Calculated properties

- TaVH (Cm): DFT-PBEsol min. internuclear distance 1.771 Å
- W₃Mo₄ (C2/m): DFT-PBE min. internuclear distance 2.739 Å
- Fe₃Ni₂ (C2/m): DFT-PBE min. internuclear distance 2.484 Å
- Nb₄CN (P2₁/m): DFT-r2SCAN min. internuclear distance 2.167 Å
- LiCoF₄ (P2₁/c): DFT-r2SCAN (remark: not the ground state) min. internuclear distance 1.821 Å
- GaAl₃PAs₃ (Cm): DFT-PBE min. internuclear distance 2.393 Å
- Co2GeSi (P21): DFT-PBEsol min. internuclear distance 2.311 Å
- CsRb (P21/m): DFT-PBEsol min. internuclear distance 4.957 Å